DFT results

compound; case; method; remark; result
α-quartz SiO2(0001), 9.7 geminal silanols/nm², after OH → F exchange of 9.7 per nm²; one impact of a neutral 25 eV Ar atom, 0° incidence, line of flight 1.19 Å from F located 1.3 Å above the top and 1.39 Å from Si located at the top, surface temperature 0 K, depths relative to the host's highest atom, below positive; r2SCAN molecular dynamics; one trajectory, not a mean; "E_kin,proj(t = 34.1 fs) 14.48 eV; E_kin,proj(t = 42.3 fs) 9.91 eV; E_kin,proj(t = 97.7 fs) 0.21 eV; E_kin,proj(t = 161.6 fs) 2.61 eV; E_kin,proj(t = 211.7 fs) 3.62 eV; E_kin,proj(t = 241.1 fs) 3.62 eV"
bare Cu(111); one impact of a neutral 50 eV Ar atom, incident at 75° from the normal, on a line that passes 1.68 Å from Cu at the top and 0.98 Å from Cu at the top, slab at 0 K, depths below the host's highest atom, negative above it; r2SCAN molecular dynamics; one trajectory, not a mean; "E_kin,proj(t = 25.9 fs) 49.81 eV; E_kin,proj(t = 30.1 fs) 49.70 eV; E_kin,proj(t = 59.7 fs) 47.17 eV; E_kin,proj(t = 74.4 fs) 44.76 eV; E_kin,proj(t = 85.8 fs) 46.62 eV; E_kin,proj(t = 115.9 fs) 47.80 eV"
rearranged form of amorphous Si3N4 with F and NH; one impact of a neutral 25 eV Cl atom, incident along the normal, on a line that passes 1.77 Å from H 0.7 Å above the top and 1.30 Å from N at the top, slab at 0 K, depths below the host's highest atom, negative above it; r2SCAN molecular dynamics; "one trajectory, not a mean; a learned potential made the glass"; "E_kin,proj(t = 46.8 fs) 1.97 eV; E_kin,proj(t = 96.7 fs) 0.69 eV; E_kin,proj(t = 170 fs) 0.29 eV; E_kin,proj(t = 250.4 fs) 0.24 eV; E_kin,proj(t = 331.2 fs) 0.19 eV"
partially Br-substituted H–Si(111), one H per top Si atom before 5.2 H→Br exchanges per nm²; one impact of a neutral 25 eV Ar atom, polar angle 0°, aim 0.1 Å from highest Si, trajectory clearing H at 1.5 Å above the top by 0.11 Å and Si at the top by 0.10 Å, T_slab = 0 K, depth origin at the host's highest atom, positive downward; r2SCAN molecular dynamics; one trajectory, not a mean; "E_kin,proj(t = 1.2 fs) 25.03 eV; E_kin,proj(t = 7.1 fs) 24.91 eV; E_kin,proj(t = 13 fs) 23.93 eV; E_kin,proj(t = 19 fs) 19.55 eV; E_kin,proj(t = 22.1 fs) 15.26 eV; E_kin,proj(t = 26.5 fs) 11.60 eV"
ML MoS2; one impact of a neutral 25 eV Xe atom, normal incidence (polar angle 0°), impact parameter 0.1 Å to the highest Mo atom and 1.77 Å and 1.80 Å to two top-layer S atoms, slab temperature 0 K, depths below the host's topmost atom, negative above; r2SCAN molecular dynamics; one trajectory, not a mean; "E_kin,proj(t = 1.3 fs) 25.03 eV; E_kin,proj(t = 11.6 fs) 24.93 eV; E_kin,proj(t = 22.4 fs) 24.08 eV; E_kin,proj(t = 33.5 fs) 20.60 eV; E_kin,proj(t = 46.4 fs) 12.15 eV; E_kin,proj(t = 69.2 fs) 2.31 eV"
substrate-free single-layer h-BN; one impact of a neutral 25 eV F atom, θ = 0°, impact point 0.1 Å from the uppermost B atom, impact parameter 0.10 Å to a top-level B and 1.38 Å to a top-level N, Ts = 0 K, depth positive below the highest host atom, negative above; r2SCAN molecular dynamics; one trajectory, not a mean; "E_kin,proj(t = 0.6 fs) 25.42 eV; E_kin,proj(t = 4.5 fs) 25.50 eV; E_kin,proj(t = 8.4 fs) 25.37 eV; E_kin,proj(t = 12.3 fs) 20.67 eV; E_kin,proj(t = 14.7 fs) 5.30 eV; E_kin,proj(t = 28.1 fs) 0.90 eV"
clean W(100); one impact of a neutral 25 eV He atom, incidence ⊥ surface, top-layer W 1.63 Å off the incident axis, another W 1.06 Å off it at depth 1.5 Å, slab T = 0 K, depth from the top host atom (+ below, − above); r2SCAN molecular dynamics; one trajectory, not a mean; "E_kin,proj(t = 0.4 fs) 24.95 eV; E_kin,proj(t = 2.3 fs) 24.83 eV; E_kin,proj(t = 4.1 fs) 24.53 eV; E_kin,proj(t = 6 fs) 23.82 eV; E_kin,proj(t = 8 fs) 22.28 eV; E_kin,proj(t = 10 fs) 20.29 eV"
bare monoclinic HfO2(-111); one impact of a neutral 50 eV Xe atom, incident along the normal, on a line that passes 0.80 Å from O 1.2 Å below the top and 1.59 Å from Hf 1.2 Å below the top, slab at 0 K, depths below the host's highest atom, negative above it; r2SCAN molecular dynamics; one trajectory, not a mean; "E_kin,proj(t = 1.3 fs) 50.05 eV; E_kin,proj(t = 8.9 fs) 50.08 eV; E_kin,proj(t = 16.5 fs) 49.95 eV; E_kin,proj(t = 24.1 fs) 48.88 eV; E_kin,proj(t = 31.8 fs) 44.02 eV; E_kin,proj(t = 40.4 fs) 30.31 eV"
initially bare TiN(100), after 2.8 exchanges per nm² of N for 3 Cl; one impact of a neutral 25 eV Ar atom, incident along the normal, aimed at a point 0.1 Å from the highest Ti atom, on a line that passes 0.10 Å from Ti at the top and 0.09 Å from N 1.9 Å below the top, slab at 0 K, depths below the host's highest atom, negative above it; r2SCAN molecular dynamics; one trajectory, not a mean; "E_kin,proj(t = 1.2 fs) 25.02 eV; E_kin,proj(t = 7.1 fs) 25.03 eV; E_kin,proj(t = 13 fs) 24.98 eV; E_kin,proj(t = 18.9 fs) 24.12 eV; E_kin,proj(t = 26.2 fs) 12.95 eV; E_kin,proj(t = 28.8 fs) 4.90 eV"
pristine (100) facet of MgO; one impact of a neutral 15 eV Ar atom, normal incidence, on a line 1.09 Å from O and 1.11 Å from Mg, both at the top, slab at 0 K, depth measured down from the highest host atom, negative above it; r2SCAN molecular dynamics; "the total energy wasn't well conserved; one trajectory, not a mean"; "E_kin,proj(t = 74.7 fs) 0.35 eV; E_kin,proj(t = 104.7 fs) 1.83 eV; E_kin,proj(t = 122.7 fs) 3.42 eV; E_kin,proj(t = 136.8 fs) 4.06 eV; E_kin,proj(t = 151.4 fs) 4.08 eV; E_kin,proj(t = 166 fs) 4.04 eV"
adsorbate-free amorphous Al2O3; one impact of a neutral 35 eV Ar atom, incident normally, aim point 0.1 Å from the uppermost atom, O, path passing top-level O at 0.10 Å and Al 0.5 Å below the top at 1.49 Å, slab at 0 K, at the instant the projectile feels the largest force; r2SCAN molecular dynamics; "the total energy wasn't well conserved; one trajectory, not a mean; a learned potential made the glass"; E_kin,proj 15.10 eV